First-principles data

r2SCAN+rVV10 predicts that Cs2Sr7 (space group P-3m1) has a max. atomic moment of 0.16 Bohr magnetons, a net magnetization of 0.02 T and an absolute DOS spin polarization at EF of 6 %.
Measurements on ZrO2 (phase not stated) find a density of 5.76 g/cm³ and a cohesive energy of 7.573 eV per atom (heats of formation). r²SCAN predicts that anatase-type ZrO2 has a density ρ of 4.75 g/cm^3, an energy above the lowest-energy combination of other phases of 48 meV atom⁻¹ and a crystal binding energy relative to isolated atoms of 7.48 eV per atom.
r²SCAN gives Hf5O9S (space group P-1) a density ρ of 9.83 g/cm^3, an energy above the lowest-energy combination of other phases of 52 meV atom⁻¹ and a crystal binding energy relative to isolated atoms of 7.57 eV per atom.
r2SCAN+rVV10 gives the (110) surface of Tb5Ag2Sb (space group Fmmm, #69) a vacuum work function of 3.5 eV.
r²SCAN gives SrLaAlO4 (space group Cmcm, #63) a net spin moment of 0.0 μB per atom.
r2SCAN+rVV10 predicts that MoIn26P26Cl (space group R3m) has a density ρ of 4.71 g/cm^3, an energy above the lowest-energy combination of other phases of 93 meV atom⁻¹, a crystal binding energy relative to isolated atoms of 3.42 eV per atom and an electronic DOS g(EF) of 0.06 per eV per atom.
When BaF2 (Fm-3m) is measured, the shear modulus is 25 GPa (cubic, polycrystal, 293 K) and the Young's modulus is 65.8 GPa. r²SCAN gives cubic BaF2 (space group Fm-3m, #225) a G of 26 GPa and a Young's modulus of 67 GPa.
r2SCAN+U gives BaNiO3 (space group R-3m, #166) a density ρ of 6.23 g/cm^3 and an energy above the lowest-energy combination of other phases of 35 meV atom⁻¹.
r²SCAN predicts that a neutral S vacancy in Sr3Ga2As2S2 (space group R-3m) (S-rich) has a defect formation enthalpy ΔHf of 5.3 eV.
r²SCAN gives K2TeO4 (space group Pnma, #62) a net spin moment of 0.0 μB per atom.
DD-r2SCANH with spin-orbit coupling predicts that Ba4W3TeO16 (space group P-4) has a calculated bandgap of 6.8 eV.
r2SCAN+U predicts that AlMoO3 (space group P2_1/m, #11) has a B0 of 126 GPa.